Compound & Symmetry & Case & Method & Result \\
\hline
Y4Rh2Au & R-3m & (10-11) surface, 8.2 Å film & optB88-vdW & workfunction 1.95 eV \\
CuAl2-type In$_{2}$Cu & - & - & DFT-PBEsol & DOS near E$_{F}$ (about ±0.4 eV) 0.363 states/eV per atom \\
Y3ScAl4O12 & Pm & - & DFT-r2SCAN & aggregate shear-wave velocity V$_{S}$ 4.951 km s⁻¹; Debye temperature derived from elastic moduli 760.7 K \\
AuAsTe & P-1 & (100) surface, 11.8 Å film & DFT-HSE06 & theoretical band-gap energy 0.00 eV \\
ordered MgSe$_{0.8}$Te$_{0.2}$(100) slab & #119 & 6.4 Å thick film & WC & IP 5.32 eV \\
SrMgPdSi2 & I-4m2 & (100) surface, 4.2 Å film & DFT-PBEsol & workfunction 2.83 eV \\
AuAg$_{4}$ & - & thin (10$\bar{1}$1)-oriented layer, film thickness ~10 Å, {733}-oriented with respect to the parent cubic axes, Li in place of the outermost Ag & WC & workfunction 3.69 eV \\
YInAl$_{4}$N$_{6}$ & #8 & Ge on the Al site (Ge$_\text{Al}$) (site 1 of 2), 1-in-12 replacement & r2SCAN+rVV10 & ΔE$_{sub}$ 4.10 eV \\